Computed values

At the DFT-PBE level, a neutral Ta vacancy defect in rhombohedral ZrTaC2 in #166 (pure-element reservoirs, 28-atom supercell) (remark: doubtful: it includes the strain energy of another functional's geometry) shows an E_form of 6.30 eV. At the AM05 level, a neutral Zr vacancy defect in rock-salt ZrN (32-atom simulation cell, Zr-rich chemical potentials) (remark: doubtful: it includes the strain energy of another functional's geometry) shows an E_form of 3.88 eV. At the DFT-r2SCAN level, a neutral N vacancy in TaNbCN in Pmm2 (32-atom cell, from the pure elements) shows an E_form of 3.65 eV. At the optB86b-vdW level, a neutral S-on-W antisite in WMoS2Se2 in P3m1 (24-atom cell, from the pure elements) (remark: doubtful: it includes the strain energy of another functional's geometry) shows an E_form of 5.52 eV. According to PET-OMAD-S (machine-learned potential), neutral Sn on the Se site in rhombohedral SnCdSeTe in #160 (pure-element reservoirs, 28-atom supercell) has an E_form of 1.36 eV. At the DFT-PBE level, neutral In on the Zn site in rhombohedral ZnInAlS4 in #160 (pure-element reservoirs, 28-atom supercell) shows an E_form of 1.12 eV. According to DFT-PBE, neutral Ga on the Al site (4-fold site) in trigonal GaAlNAs in #156 (pure-element reservoirs, 32-atom supercell) has an E_form of 0.30 eV. According to PET-OMAD-S (machine-learned potential), a neutral Sb vacancy defect (site 1 of 2) in rhombohedral ordered GaAs0.5Sb0.5 in #160 (pure-element reservoirs, 32-atom supercell) has an E_form of 2.33 eV. At the DFT (LDA) level, a neutral Li interstitial defect in monoclinic ordered Ge0.4Si0.6 in #8 (30-atom simulation cell, Si-rich chemical potentials) (remark: doubtful: it includes the strain energy of another functional's geometry) shows an E_form of 0.01 eV. At the MACE-MPA-0 (machine-learned potential) level, a neutral Se vacancy in In2GaTe2Se in P3m1 (24-atom cell, from the pure elements) shows an E_form of 1.31 eV. At the DFT-PBEsol level, a neutral C interstitial in Ti2SiGe in P-6m2 (36-atom cell, from the pure elements) shows an E_form of 0.00 eV. At the DFT (LDA) level, a neutral O vacancy in hexagonal LiO in P63/mmc (32-atom cell, Li-rich) (remark: doubtful: it includes the strain energy of another functional's geometry) shows an E_form of -2.20 eV. According to PET-OMAD-S (machine-learned potential), neutral Ti on the Zr site in rhombohedral ordered Zr0.5Ti0.5N in #166 (pure-element reservoirs, 28-atom supercell) has an E_form of 0.10 eV. At the DFT-PBEsol level, neutral Cu on the Al site (next to 5 Al and 6 Cu) in eta2-AlCu in #12 (30-atom simulation cell, Al-rich chemical potentials) (remark: doubtful: it includes the strain energy of another functional's geometry) shows an E_form of 0.86 eV. At the PBE+D3(BJ) level, a neutral O interstitial in TiSnS3Se in P3m1 (24-atom cell, from the pure elements) shows an E_form of -1.26 eV. At the PET-MAD-S 1.6 (machine-learned potential) level, neutral Pb on the Se site in B1 PbSe (32-atom simulation cell, Se-rich chemical potentials) shows an E_form of 4.04 eV. At the vdW-DF-cx level, a neutral Sn vacancy defect in monoclinic SnGeSb2Te5 in #8 (pure-element reservoirs, 36-atom supercell) (remark: doubtful: it includes the strain energy of another functional's geometry) shows an E_form of 1.64 eV. At the rev-vdW-DF2 level, a neutral Se vacancy defect (next to 3 Ge and 3 Sb) in rhombohedral GeBiSbSe4 in #160 (pure-element reservoirs, 28-atom supercell) shows an E_form of 1.80 eV. According to DFT-r2SCAN, neutral Ca on the Al site in MgCu2-type CaAl2 (24-atom simulation cell, Al-rich chemical potentials) (remark: doubtful: it includes the strain energy of another functional's geometry) has an E_form of 2.81 eV. At the PET-MAD-S 1.6 (machine-learned potential) level, neutral Ga on the Au site in cubic AuInGa in #216 (pure-element reservoirs, 24-atom supercell) shows an E_form of 0.83 eV. At the DFT-PBEsol level, a neutral Al vacancy defect in V2AlC MAX phase (pure-element reservoirs, 32-atom supercell) (remark: doubtful) shows an E_form of 3.14 eV. At the MACE-MPA-0 (machine-learned potential) level, a neutral N vacancy defect (next to 3 Ge and 1 Si) in cubic ordered Ge2.5Si0.5N4 in #216 (pure-element reservoirs, 28-atom supercell) shows an E_form of 3.03 eV. According to DFT-PBEsol, a neutral Cs vacancy defect in trigonal Cs2LiGaF6 in #164 (pure-element reservoirs, 30-atom supercell) has an E_form of 6.97 eV. At the DFT (LDA) level, neutral Ge on the Se site in monoclinic Ge4S2TeSe in #6 (pure-element reservoirs, 32-atom supercell) (remark: doubtful: it includes the strain energy of another functional's geometry) shows an E_form of 2.10 eV.